Bi3LaS6 in Pmn2_1, #31 | r2SCAN+rVV10 | calculated E_gap: 1.59 eV
Ge2Sb2Se3S2 in P-3m1 | evGW0 | calculated E_gap: 0.89 eV
HoAlGeO in P4/nmm | DFT-HSE06 (remark: 4f levels left out) | calculated E_gap: 0.39 eV
Zr2TeS in P-6m2, #187 | DFT-r2SCAN | calculated E_gap: 0.00 eV
orthorhombic VInO4 | DFT-r2SCAN | calculated E_gap: 3.60 eV
RbNaF2 in P4/nmm | DFT-HSE06 | calculated E_gap: 7.89 eV
PtAc3 in P-3m1, #164 | DFT-PBEsol | calculated E_gap: 0.00 eV
MoVB2 in Amm2, #38 | DFT-r2SCAN | calculated E_gap: 0.00 eV
Ge2TeI2 in R-3m, #166 | DFT-HSE06 | calculated E_gap: 1.64 eV
Hf3SiN in Cmcm, #63 | DFT-r2SCAN | calculated E_gap: 0.00 eV
Si3H2S in C2/m | HSE06+D3 | calculated E_gap: 1.87 eV
Ni2SmBaO5 in P4/mmm, #123 | DFT-r2SCAN (remark: 4f levels left out) | calculated E_gap: 0.00 eV